Q: What does DFT-PBEsol give for WSiC2 (P3m1, no. 156) (P3m1 order with 38% unlike pairs)?
A: The ρ is 8.501 g/cm^3, the nearest-neighbor distance averaged over all atoms is 1.932 Å, the unit-cell edge length a is 3.091 Å and the length of lattice vector c is 22.28 Å.

Task: estimate the DFT-PBE result for defect chalcopyrite cadmium indium telluride (I-4, no. 82).
Answer: ρ 5.488 g/cm^3, nearest-neighbor distance averaged over all atoms 2.843 Å, unit-cell edge length a 6.384 Å, length of lattice vector c 12.66 Å and average nearest-neighbor distance at the 4-coordinate In site 2.842 Å
In experiments on it, the density is 5.9 g/cm³ (defect chalcopyrite) and a = 6.205, c = 12.4 Å (thiogallate).

Task: estimate the RPBE+D3 result for SnGeSSe3 (P3m1, no. 156) (-1.6% biaxial strain in the (0001) plane) (remark: doubtful: the gap is so narrow that the bands may be crossed or inverted).
Answer: theoretical minimum direct band gap 0.611 eV

Q: What does GFN1-xTB (tight binding) give for Si2CGe (P3m1, no. 156) (at 6 GPa)?
A: The theoretical band-gap energy is 0.0 eV.

Task: estimate the DFT-PBEsol result for K3SbCl6 (Fm-3m, no. 225).
Answer: V/N 34 Å³ per atom

Q: What does DFT (LDA) give for tungsten molybdenum nitride (WMo3N4) (P-3m1, no. 164) (+2% uniaxial strain along [1-100], other dimensions held)?
A: The nearest-neighbor distance averaged over all atoms is 2.155 Å, the smallest first-neighbour distance of nitrogen is 2.151 Å and the distance from nitrogen to the furthest atom in its first coordination sphere is 2.180 Å.

Q: What does PET-OMAD-S+D3(BJ) (machine-learned potential) give for BaSrZrTiO6 (Pmm2) (-0.8% uniaxial strain along [001])?
A: The E_strain is 0.574 meV/atom and the σ_uniaxial (tensile > 0) is -1.885 GPa.

Task: estimate the DFT-PBE result for sodium iron manganese oxide (NaFeMnO4) (Imma, no. 74) (-1.5% uniaxial strain along [001]).
Answer: V/N 11 Å³ per atom